r2SCAN shifted to the HSE06 gap run on Al1 B2 Li1 O5 (C2/c) finished: 589 nm refractive index along an indicatrix axis inclined at 4° to a = 1.50, RI at 589 nm (along b) = 1.52, n(589 nm) nearly ⊥ ab = 1.57
r2SCAN+U+rVV10 shifted to the HSE06 gap run on Br3 H2 Ti1 (P6_3/mmc) finished: RI at 589 nm (polarization ⊥ c) = 1.94, index of refraction along c at a wavelength of 589 nm = 2.14
r2SCAN+rVV10 shifted to the HSE06 gap run on Br5 Cu1 Rb2 (I4mm) finished: RI at 589 nm (polarization ⊥ c) = 1.00, index of refraction along c at a wavelength of 589 nm = 1.54
r2SCAN shifted to the HSE06 gap + spin-orbit coupling run on Ge1 I2 Sr4 Te1 (P2/m) finished: 589 nm refractive index along an indicatrix axis inclined at 15° to a = 2.65, RI at 589 nm (along b) = 2.49, n (λ = 589 nm, E at 34° to c) = 2.81
r2SCAN shifted to the HSE06 gap run on Au1 F4 Sr1 (I4/mcm) finished: RI at 589 nm (polarization ⊥ c) = 1.63, index of refraction along c at a wavelength of 589 nm = 1.73
r2SCAN shifted to the HSE06 gap + spin-orbit coupling run on Br2 Cl4 Cs2 Po1 (I4/mmm) finished: RI at 589 nm (polarization ⊥ c) = 2.12, index of refraction along c at a wavelength of 589 nm = 2.38
r2SCAN+rVV10 shifted to the HSE06 gap run on LaYS3 (lanthanum yttrium sulfide) (P2_1/m) finished: n (λ = 589 nm, E at 22° to c) = 2.61, RI at 589 nm (along b) = 2.66, 589 nm refractive index along an indicatrix axis inclined at 27° to a = 2.70
r2SCAN shifted to the HSE06 gap run on Gd2 Li1 O6 Ru1 (P2_1/c) finished: n (λ = 589 nm, E at 9° to c) = 2.42, n (λ = 589 nm, E nearly ⊥ bc) = 2.45, RI at 589 nm (along b) = 2.49
r2SCAN+rVV10 shifted to the HSE06 gap run on Cl6 Li1 Pa1 (C2/m) finished: RI at 589 nm (along b) = 1.86, n (λ = 589 nm, E at 50° to c) = 1.91, 589 nm refractive index along an indicatrix axis inclined at 32° to a = 1.91
r2SCAN+rVV10 shifted to the HSE06 gap run on C30H36B2O4 (P-1) finished: 589 nm refractive index along an indicatrix axis inclined at 47° to a = 1.57, n (λ = 589 nm, E at 39° to c) = 1.83, 589 nm refractive index along an indicatrix axis inclined at 45° to a = 1.99
r2SCAN shifted to the HSE06 gap run on RbLiSeO3·2H2O (P1) finished: 589 nm refractive index along an indicatrix axis inclined at 28° to a = 1.56, n (λ = 589 nm, E at 15° to c) = 1.62, n(589 nm) at 15° from the b axis = 1.63
r2SCAN+rVV10 shifted to the HSE06 gap run on La2S3 (Pnma) finished: n (E ∥ a, λ = 589 nm) = 2.79, RI at 589 nm (along b) = 2.81, index of refraction along c at a wavelength of 589 nm = 2.89 [measured: La2S3 (phase not stated): refractive index = 2.85 (at 589 nm, only one index listed), refractive index = 2.85 (at 589 nm)]
r2SCAN+rVV10 shifted to the HSE06 gap run on Ca3 P1 Zn1 (Pnma) finished: n (E ∥ a, λ = 589 nm) = 1.21, RI at 589 nm (along b) = 1.67, index of refraction along c at a wavelength of 589 nm = 2.43
r2SCAN+rVV10 shifted to the HSE06 gap run on C12H7CuF5N (P-1) finished: n(589 nm) at 28° from the b axis = 1.57, 589 nm refractive index along an indicatrix axis inclined at 34° to a = 1.87, n (λ = 589 nm, E at 15° to c) = 1.98
r2SCAN+rVV10 shifted to the HSE06 gap run on C20H14CdN16S2 (P-1) finished: 589 nm refractive index along an indicatrix axis inclined at 31° to a = 1.66, n (λ = 589 nm, E at 32° to c) = 1.97, RI (λ = 589 nm, close to the ac-plane normal) = 2.05
r2SCAN+rVV10 shifted to the HSE06 gap run on As2 Mg2 Ra1 (P-3m1) finished: RI at 589 nm (polarization ⊥ c) = 3.40, index of refraction along c at a wavelength of 589 nm = 3.62
r2SCAN+rVV10 shifted to the HSE06 gap run on Ba1 Br4 Pu1 (C2/c) finished: RI at 589 nm (along b) = 2.03, n(589 nm) for E ⊥ bc = 2.08, index of refraction along c at a wavelength of 589 nm = 3.00